First-principles data

Zn₃Ta (space group #221) by r²SCAN → density 10.67 g/cm³, energy above competing phases 14 meV/atom, cohesive energy 3.20 eV/atom, states at Fermi level 0.29 per eV per atom
RuTa₄C₃ (space group #187) by r²SCAN → density 14.23 g/cm³, cohesive energy 8.17 eV/atom, states at Fermi level 0.397 per eV per atom
Ca2Pd3Ge (space group R-3m) by r²SCAN → density 6.99 g/cm³, energy above competing phases -17 meV/atom, cohesive energy 4.20 eV/atom, states at Fermi level 0.27 per eV per atom
Na₃H₃O₂ (space group #40) by PBE → density 1.61 g/cm³, energy above competing phases 8 meV/atom, cohesive energy 3.07 eV/atom
VN₂Cl₂ (space group #71) by r²SCAN+rVV10 → density 2.66 g/cm³, cohesive energy 4.53 eV/atom
CuAlCl4 (space group P-42c) by r²SCAN+rVV10 → density 2.75 g/cm³, energy above competing phases 7 meV/atom, cohesive energy 3.63 eV/atom
HfBBi (space group #164) by r²SCAN+rVV10 → density 11.73 g/cm³, energy above competing phases 48 meV/atom, cohesive energy 5.78 eV/atom, states at Fermi level 0.24 per eV per atom
GdLa₂O₄Cl (space group #123) by r²SCAN+rVV10 → density 6.11 g/cm³, energy above competing phases 108 meV/atom, cohesive energy 6.76 eV/atom
Ni2FeCl7 (space group P1) by r²SCAN+rVV10 → density 3.36 g/cm³, energy above competing phases 39 meV/atom, cohesive energy 3.49 eV/atom
FeY₂NaO₄ (space group #164) by r²SCAN+U → density 4.53 g/cm³, energy above competing phases 129 meV/atom
V2Mn2AlC3 (space group P63/mmc) by PBEsol → density 5.84 g/cm³, states at Fermi level 0.22 per eV per atom
AlMnLa₂O₆ (space group #139) by r²SCAN → density 6.63 g/cm³, energy above competing phases 60 meV/atom, cohesive energy 6.43 eV/atom
MgFe3O6 (space group R3) by r²SCAN → density 4.83 g/cm³, energy above competing phases 41 meV/atom, cohesive energy 5.11 eV/atom, states at Fermi level 0.35 per eV per atom
ZnCu₂O₂ (space group #122) by r²SCAN → density 6.13 g/cm³, cohesive energy 3.77 eV/atom
BaRhP (space group P213) by r²SCAN+rVV10 → density 6.64 g/cm³, energy above competing phases -136 meV/atom, cohesive energy 5.00 eV/atom, states at Fermi level 0.27 per eV per atom
SrSn3 (space group R-3m) by r²SCAN → density 6.20 g/cm³, energy above competing phases 63 meV/atom, cohesive energy 3.28 eV/atom, states at Fermi level 0.41 per eV per atom